- As at the Cu(111)/bcc Ta(110) coincidence interface, most stable site, 1 solute atom per 0.78 nm² of interface area, commensurate at 14:10 surface cells, rotation 10.2°, ε(Ta) = 3.1% and -2.7%: r2SCAN (remark: an idealized interface, with no sites tried inside the Ta) shortest As-Cu distance from the solute 2.44 Å, shortest As-Ta distance from the solute 2.63 Å, Bader charge of the As solute -0.70 e, Voronoi volume of the As solute 13.6 Å³